First-principles data

- GaBP2 in P-4m2, No. 115, (110) in-plane biaxial strain of -1.2%: PET-OMat-S (machine-learned potential) lattice thermal conductivity at 300 K, averaged over x, y and z 75.90 W/(m·K), κph(300 K) perpendicular to the c axis 84.30 W/(m·K), lattice thermal conductivity κL along c at 300 K 59.11 W/(m·K), lattice thermal conductivity (κxx + κyy + κzz)/3 at 300 K with one isotope per element 82.94 W/(m·K)